Computed values

Within PET-OMAD-S (machine-learned potential), Li2YSbTe2Se2 in P2/m, monoclinic is found to have a bulk modulus of 35 GPa.
Y4Hf3ZrP4 in C2/m was studied in PBEsol, where its bulk modulus equals 109 GPa.
Ti2Al3 in P4/m was studied in EAM (force field), where its bulk modulus equals 51 GPa.
Within MACE-MPA-0 (machine-learned potential), IrCuAl2 in Fm-3m is found to have a bulk modulus of 189 GPa.